Simulation summary

- monoclinic Zn₂Al₃ in C2/m, monoclinic, +1% isotropic strain within the (100) plane: MACE-MPA-0 (machine-learned potential) E_strained − E_unstrained 0.507 meV/atom, average in-plane stress (tensile positive) 0.514 GPa
- orthorhombic ordered Sn₀.₁₂₅Si₀.₃₇₅Ge₀.₅ in Pmm2, orthorhombic, -1.5% isotropic strain within the (001) plane: GFN1-xTB (tight binding) E_strained − E_unstrained 3.616 meV/atom, average in-plane stress (tensile positive) -1.572 GPa
- AgIn in P3m1, +2.4% biaxial strain in the (0001) plane, other dimensions held: r2SCAN E_strained − E_unstrained 8.599 meV/atom, average in-plane stress (tensile positive) 2.611 GPa
- HfZrS₂Se₂, sheet, biaxial in-plane strain ε = +0.75%: PBE E_strained − E_unstrained 1.155 meV/atom, mean normal membrane stress (tension positive) 0.620 N/m
- monoclinic InGaAl₄N₆ in Cm, monoclinic, -2.25% strain applied along the [010] axis: SevenNet-l3i5 (machine-learned potential) E_strained − E_unstrained 4.889 meV/atom, applied uniaxial stress (σ > 0 for tension) -6.058 GPa
- ZnSiN2 in R3m, -0.8% biaxial strain in the (0001) plane: PBE+D3(BJ) E_strained − E_unstrained 1.772 meV/atom, average in-plane stress (tensile positive) -3.260 GPa
- rock-salt TiN in Fm-3m, +2.4% biaxial strain in the (001) plane: MEAM (force field) E_strained − E_unstrained 21.84 meV/atom, average in-plane stress (tensile positive) 14.34 GPa
- orthorhombic Ag₆ZnSn in Pmm2, orthorhombic, -1.2% isotropic strain within the (100) plane: PBEsol (remark: doubtful) E_strained − E_unstrained 2.660 meV/atom
- Hg3Zn5S8 in P3m1, +3% biaxial strain in the (0001) plane: Stillinger-Weber (force field) E_strained − E_unstrained 16.59 meV/atom, average in-plane stress (tensile positive) 4.035 GPa
- orthorhombic WMo₂Al in Ama2, orthorhombic, -2.4% strain applied along the [001] axis: EAM (force field) E_strained − E_unstrained 7.965 meV/atom, applied uniaxial stress (σ > 0 for tension) -6.356 GPa
- hexagonal TlGaSSe in P6̄m2, hexagonal, under uniaxial strain of +2% in the [11̄00] direction, other dimensions fixed: PBE+D3(BJ) E_strained − E_unstrained 2.093 meV/atom, applied uniaxial stress (σ > 0 for tension) 1.389 GPa
- tetragonal ordered BaSe₀.₅S₀.₅ in P4/mmm, tetragonal, +1.2% isotropic strain within the (001) plane: PBEsol E_strained − E_unstrained 2.805 meV/atom, average in-plane stress (tensile positive) 1.212 GPa
- hexagonal MnCoGe in P6₃/mmc, hexagonal, -2% isotropic strain within the (0001) plane: PET-OMat-S (machine-learned potential) E_strained − E_unstrained 11.81 meV/atom, average in-plane stress (tensile positive) -7.987 GPa
- tetragonal Ba₃HfTi₂O₉ in P4/mmm, tetragonal, +2.25% [100]/[001] shear strain: PBE+U E_strained − E_unstrained 2.396 meV/atom, shear component of the stress tensor 2.473 GPa
- orthorhombic Nb₃CN₂ in Pmmn, orthorhombic, -3% isotropic strain within the (001) plane: PET-OMAD-S (machine-learned potential) E_strained − E_unstrained 31.93 meV/atom, average in-plane stress (tensile positive) -16.29 GPa
- monoclinic Sn₆SSe₂Te₃ in C2/m, monoclinic, +2% isotropic strain within the (001) plane: PBEsol E_strained − E_unstrained 4.879 meV/atom, average in-plane stress (tensile positive) 1.395 GPa
- monoclinic HfNbV₂O₈ in C2/m, monoclinic, +1.2% isotropic strain within the (100) plane: PET-OMat-S (machine-learned potential) E_strained − E_unstrained 2.929 meV/atom, average in-plane stress (tensile positive) 3.341 GPa
- tetragonal Ba₂CaTi₃O₉ in P4/mmm, tetragonal, +1.5% isotropic strain within the (001) plane: PBE E_strained − E_unstrained 5.448 meV/atom, average in-plane stress (tensile positive) 4.608 GPa
- InSbTe₃, sheet, biaxial in-plane strain ε = +2%: SevenNet-l3i5 (machine-learned potential) E_strained − E_unstrained 4.414 meV/atom, mean normal membrane stress (tension positive) 1.071 N/m
- 2H-aluminium phosphide, +2.25% [112̄0]/[0001] shear strain: MACE-MPA-0 (machine-learned potential) E_strained − E_unstrained 1.196 meV/atom, shear component of the stress tensor 0.818 GPa
- tetragonal CsRbCu₂Hf₂N₄ in I4̄2m, tetragonal, +1% isotropic strain within the (001) plane: PBE E_strained − E_unstrained 2.433 meV/atom, average in-plane stress (tensile positive) 2.067 GPa
- orthorhombic ordered Si₀.₃₇₅Ge₀.₆₂₅ in Pmm2, orthorhombic, -1.5% isotropic strain within the (100) plane: PBEsol E_strained − E_unstrained 5.567 meV/atom, average in-plane stress (tensile positive) -2.730 GPa
- Mn6PtNiN2 in P4/mmm, +2.4% biaxial strain in the (001) plane: LDA (remark: doubtful) E_strained − E_unstrained 24.93 meV/atom
- monoclinic ordered GeS₀.₅Te₀.₅ in Cm, monoclinic, +2.4% strain applied along the [100] axis: PBEsol E_strained − E_unstrained 1.707 meV/atom, applied uniaxial stress (σ > 0 for tension) 1.036 GPa
- orthorhombic InGaAsSb in Pmm2, orthorhombic, +3% isotropic strain within the (001) plane: PBEsol+D3(BJ) E_strained − E_unstrained 11.59 meV/atom, average in-plane stress (tensile positive) 2.073 GPa
- MnP-type PdSn, +2% isotropic strain within the (100) plane: r2SCAN (remark: doubtful) E_strained − E_unstrained 4.356 meV/atom
- monoclinic SnSi₃CGe₃ in Cm, monoclinic, under uniaxial strain of +1.5% in the [010] direction, other dimensions fixed: GFN1-xTB (tight binding) E_strained − E_unstrained 1.785 meV/atom, applied uniaxial stress (σ > 0 for tension) 1.990 GPa
- trigonal ordered Si₀.₅Ge₀.₅ in P3m1, trigonal, under uniaxial strain of -1.5% in the [11̄00] direction, other dimensions fixed: Tersoff (force field) E_strained − E_unstrained 2.527 meV/atom, applied uniaxial stress (σ > 0 for tension) -2.551 GPa
- tetragonal In₂AlSbAs₂ in I4̄m2, tetragonal, -3% isotropic strain within the (001) plane: LDA E_strained − E_unstrained 13.28 meV/atom, average in-plane stress (tensile positive) -2.648 GPa
- tetragonal ordered Hf₀.₇₅Zr₀.₂₅O₂ in P4̄m2, tetragonal, +0.8% isotropic strain within the (100) plane: PBEsol E_strained − E_unstrained 1.323 meV/atom, average in-plane stress (tensile positive) 2.476 GPa
- NaCl-type calcium monoselenide, under uniaxial strain of +1.5% in the [110] direction, other dimensions fixed: PET-OMat-S+D3(BJ) (machine-learned potential) E_strained − E_unstrained 1.679 meV/atom, applied uniaxial stress (σ > 0 for tension) 1.380 GPa
- rhombohedral ordered PbSe₀.₂₅Te₀.₇₅ in R3̄m, rhombohedral, +1.2% isotropic strain within the (0001) plane: CHGNet 0.3.0 (machine-learned potential) E_strained − E_unstrained 0.570 meV/atom, average in-plane stress (tensile positive) 0.230 GPa